Simulation summary

Compound & Symmetry & Case & Functional & Remark & Result \\
\hline
free-standing (001) slab of antipolar orthorhombic (Pbca) ZrO2 with 6 cation layers & - & hkl for a 10.1 × 5.3 × 5.1 Å cell, bare, 2 × (Zr → Gd) and 1 V_O per 53 Å² cell, dopants mid-slab & PBEsol on r²SCAN+rVV10 geometries & not checked against measurements; the doped film is only metastable; includes a rearrangement of a face & solution energy relative to bixbyite Gd2O3 and monoclinic ZrO2 0.227 eV per Gd; abs. change in face-to-face E_vac offset (doped vs. undoped) 0.39 eV \\
MFM capacitor at V = 0 (film: Pca21 HfO2 (001), both electrodes: W (110)) & - & 8 cation planes thick, bcc W strained to fit the film, abrupt single-domain model, polarization counted from cubic fluorite, with 1 O removed for each outermost cation at its top interface, polarized toward the top interface & TASK on r²SCAN+rVV10 geometries & the same calculation in HSE06 missed its lab check & electron Schottky barrier height with polarization pointing away from the interface 2.07 eV; Φn (P pointing toward the interface) 0.94 eV; Φp (P pointing away from the interface) 3.72 eV; Φp (P pointing toward the interface) 4.85 eV \\
elementary step H2O* + Cl* ⟶ HCl* + OH* on Cl-precovered Mo(110) at 5.3 Cl per nm² & - & A = 1.12 nm² & rev-vdW-DF2 & this method missed its lab check on clean surfaces' barriers; the saddle has no imaginary mode on a rigid slab; the layer rearranges into a higher form than its reference, and a lower one may exist; the clean surface's value is doubtful & difference in gas-referenced transition-state energy between the covered and clean surfaces (covered − clean) 0.35 eV \\
triniobium aluminide & Pm-3n, #223 & freestanding 1.09-nm-thick (111)-oriented thin film, 15 atomic layers, Al-terminated on both sides, T = 300 K, transport along [10-1] & r2SCAN meta-GGA & not checked against measurements & ballistic conductance divided by width (Gb/W) 3.10 G₀/nm; specific ballistic conductance Gb/A 0.221 ×10¹⁵ S/m²; ballistic conductance per unit area relative to bulk 0.221; conductivity normalised by its bulk value at the same constant τ 0.109 \\
(CH3)2NNH2* → N(CH3)2* + NH2* on Rh(111) precovered with 9.9 F atoms/nm² & - & A = 1.01 nm² & harmonic transition-state theory on optB88-vdW//rev-vdW-DF2 & the same calculation in rev-vdW-DF2 missed its lab check on clean surfaces' barriers; the barrier may be too high, as the path starts above the reactants' lowest state; may be too fast, as any rise to the separated fragments isn't counted & base-10 logarithm of the forward reaction rate constant in s⁻¹ at 200 °C -1.4; base-10 logarithm of the forward reaction rate constant in s⁻¹ at 300 °C 1.0; base-10 logarithm of the forward reaction rate constant in s⁻¹ at 400 °C 2.6 \\
beta-gallia & C2/m, #12 & iron substitutional on gallium neighboring an indium substitutional on gallium (FeGa–InGa), charge 0, spin 5/2, on the Ga site with 6 O at a mean 2.00 Å and the Ga site with 6 O at a mean 2.00 Å, about C1 symmetry, nucleus: O with 2 Ga at 1.83 to 1.94 Å and 1 Fe at 1.95 Å, 1.95 Å from the atom with the most spin & r²SCAN on HSE06 geometries & - & ¹⁷O nuclear quadrupole coupling e²Qq/h 3.94 MHz; Voronoi spin population of the atom 0.159 electrons \\
the aqueous oxidation of the Si-Si bond of Si(SiH3)3-SiH3 (a cluster model of silicon) by H2O2 with HF & - & 3 further explicit waters, etchant at 1 mol/L, its parts already together, multistep oxidation & PBE0-D3(BJ)/SMD//B3LYP-D4 & this method missed its lab check & G_rel of the product complex (25 °C, reference: infinitely separated reactants) -423.2 kJ/mol \\
an adlayer of NO on Ir(100) & - & 1.19 nm² cell & RPBE//rev-vdW-DF2 & - & integral adsorption energy per adsorbate at 0.8 nm⁻² (negative if bound) -2.00 eV; integral adsorption energy per adsorbate at 3.4 nm⁻² (negative if bound) -2.01 eV; integral adsorption energy per adsorbate at 5.0 nm⁻² (negative if bound) -1.95 eV; integral adsorption energy per adsorbate at 6.7 nm⁻² (negative if bound) -1.91 eV; integral adsorption energy per adsorbate at 8.4 nm⁻² (negative if bound) -1.89 eV; integral adsorption energy per adsorbate at 10.1 nm⁻² (negative if bound) -1.83 eV \\